First-principles data

* CaPt4Au (F-43m), (100) surface, ending in half a plane of Au over 2 Pt: r2SCAN meta-GGA work function Φ 5.08 eV
* Ga5As3Se3 (Pmm2), O_As defect, site 1c at 0.5 0 0.25: r2SCAN+rVV10 with HSE06 band edges no-phonon line energy for hole trapping by the defect in charge state 0 0.76 eV, Franck–Condon relaxation energy on hole trapping by the 0 charge state 0.24 eV, mean phonon energy E_ph for capture of a hole by the 0 charge state 18 meV, classical hole capture barrier (q = 0) 0.28 eV, PL peak position for radiative hole capture by the 0 charge state 0.52 eV, 300 K emission peak width (FWHM) for capture of a VBM hole by the 0 charge state 0.27 eV
* Bi2Mg6PN (100) surface (Fm-3m), outermost layer a half-occupied layer of Bi, subsurface Mg, from the bulk band edges: HSE06 hybrid DFT conduction band minimum below the vacuum level 3.49 eV
* zinc-blende AlAs (F-43m), O on As's site next to O on As's site: r2SCAN meta-GGA (remark: the host may rearrange around O_As–O_As(0); the host may rearrange around O_As–O_As(-2)) charge-state transition level (-2/0) referenced to the VBM 1.84 eV